{"compound": "a-MoO3 surface (4.1 OH nm⁻²) representing the native oxide of molybdenum", "system": "tricarbonyl(cycloheptatriene)molybdenum adsorbed, 1.46 nm² cell", "method": "r2SCAN+rVV10", "remark": "not checked against measurements; an electron probably moves on adsorption; one patch of a glass that a learned potential made", "molecular ΔE_ads (negative for binding) [eV]": -1.16}
{"compound": "model SiOCH (amorphous SiO2, methylated, Si-CH3: 2.8/nm², OH: 1.4/nm²) after the step MoOCl4 + O-H* → O-MoOCl3* + HCl", "system": "H2 adsorbed, 1.45 nm² cell", "method": "r2SCAN+rVV10", "remark": "one patch of a glass that a learned potential made; the reference surface relaxed to a lower form; the slab may have a lower form", "shift in the slab cell's dipole moment caused by adsorption (positive end towards vacuum counted as positive) [e Å]": -0.01, "ZPE correction to the adsorption energy [eV]": 0.04, "harmonic entropy change of adsorption, ΔS_ads(250 °C, 1 bar) [J/(mol K)]": -65}
{"compound": "clean (110) surface of tungsten", "system": "reaction Hf(NMe2)4 → C8H23HfN4* + H* (by C-H scission; Hf(NMe2)4 = tetrakis(dimethylamido)hafnium) at a full inhibitor layer of butanal (bound by butanal → C4H7O* + ½ H2; 4.0 per nm²), less one molecule per cell,, 1.48 nm² cell, gas at 10 Pa", "method": "transition-state theory on r2SCAN+rVV10", "remark": "not checked against measurements; with estimated vibrations", "Arrhenius activation energy at 250 °C, relative to the adsorbed state [eV]": 0.53, "log10(A / s⁻¹) for the reaction from the adsorbed state at 250 °C": 8.5, "log10 of the rate constant from the adsorbed state in s⁻¹ at 250 °C": 3.4, "common logarithm of the rate coefficient for the reverse process (per second) at 250 °C": 3.0, "base-10 logarithm of the reactive sticking coefficient, 250 °C": -5.4}
{"compound": "the aqueous cleavage of the Si-F bond of SiH2(SiH3)-F (a cluster model of silicon after a halogen's etch) by acid hydrolysis with H3O⁺", "system": "3 further explicit waters, etchant at 1 mol/L, associative path", "method": "ωB97M-V/SMD//B3LYP-D4", "remark": "this method missed its lab check; no saddle was found, so a constrained structure stands in for it; probably too high, as the hydronium must stay beside the bond", "ΔG_TS1 relative to the sum of the isolated reactants (Si–O bond making, T = 25 °C) [kJ mol⁻¹]": 54.7}
{"compound": "Al1 N1", "system": "N_i, charge -2, spin 1/2, about Cs symmetry, nucleus: Al with 5 N at 1.92 to 2.06 Å, 1.97 Å from the atom with the most spin", "method": "r2SCAN on HSE06 geometries", "remark": "this charge is never the stable one; the isotropic part lacks core polarization", "²⁷Al Fermi contact coupling A_iso [MHz]": 9.06, "b(²⁷Al) = (A∥ − A_iso)/2 [MHz]": 4.81}
{"compound": "In1 P1", "system": "(Si_In + P_In) complex, charge +1, Cs symmetry, local vibrational mode: the 7th highest of 10 found about its light atoms, in a phonon gap", "method": "DFT (r2SCAN)", "remark": "the defect has a further local mode, which wasn't calculated; further local modes may be missing", "kinetic energy distribution (KED) fraction for one phosphorus atom 2.21 Å from the defect's silicon": 0.33, "fraction of the mode's kinetic energy localized on the defect's P atom": 0.21, "kinetic energy distribution (KED) fraction for one phosphorus atom 2.29 Å from the defect's silicon": 0.08, "fraction of the mode's kinetic energy localized on the defect's Si atom": 0.07, "modal kinetic energy fraction (one P at 2.27 Å from the defect P)": 0.04, "fraction of the mode's kinetic energy on one P atom 2.29 Å from the defect P (larger fraction of 2 such atoms)": 0.03}
{"compound": "amorphous In2O3", "system": "In atom (bonded to 4 O; to 5 O without the defect; 2.54 Å from the defect) at an O vacancy (charge +2; the missing O was bonded to 4 In; nearest metals In at 2.2 Å, In at 2.5 Å, In at 2.9 Å, In at 3.0 Å and In at 3.6 Å)", "method": "DFT (r2SCAN)", "remark": "not checked against measurements; a learned potential made the glass; without the cell's charged background, about 0.2 eV higher per unit of positive charge; with the core hole its sign may differ", "In 1s binding energy shift in the initial-state approximation, relative to the In mean in the pristine film [eV]": 0.62, "initial-state chemical shift of the In 1s XPS binding energy from the same atom's defect-free value [eV]": 0.24}
{"compound": "gas-phase reaction Sn(Me-amd)2 → Sn(Me-amd) + Me-amd", "system": "Me-amd: N,N'-dimethylacetamidinato", "method": "ωB97M-V//PBE0-D3(BJ)", "remark": "not checked against measurements", "bond dissociation enthalpy (BDE) at 298 K [kJ mol⁻¹]": 300.7, "ΔGr at 298 K and 1 bar [kJ mol⁻¹]": 245, "ΔGr at 500 K and 1 bar [kJ mol⁻¹]": 203, "ΔGr at 700 K and 1 bar [kJ mol⁻¹]": 162}